r²SCAN+rVV10 run on GeScGa3Te7 (P3m1, #156) finished: ρ = 6.088 g/cc, mean NN distance = 2.795 Å, lattice constant a = 4.050 Å, unit-cell parameter c = 23.43 Å, average Sc-site bond length (6 nearest neighbors) = 2.922 Å
WC run on CdCuB4H16 (Cmm2) finished: density of states within about 0.4 eV of the Fermi energy = 0.145 states/eV per atom
PBEsol run on In3AlP4 (Cm, #8) finished: ρ = 4.277 g/cc, mean NN distance = 2.454 Å, lattice constant a = 15.12 Å, b = 4.075 Å, unit-cell parameter c = 7.050 Å, ∠(a, c) of the conventional cell = 117.7 °
GFN1-xTB (tight binding) run on WMoS2Se2 (Pm), +4.5% uniaxial strain along [100] finished: ΔE vs. the undeformed cell = 16.07 meV/atom, uniaxial stress σ (positive in tension) = 6.075 GPa
PBEsol run on Zn7S4Se3 (R3m, #160), R3m order with 29% unlike pairs finished: calculated band-gap energy = 1.4 eV
MACE-MPA-0 (machine-learned potential) run on CePb2TaO6 (R3, #146) finished: formation energy from the elements = -2.4 eV per atom
r2SCAN run on Cd4SeTe3 (P-4m2, #115) finished: average electron effective mass = 0.09 m_e
PBE run on CSi7 (R3m, #160) finished: formation energy from the elements = 0.2 eV per atom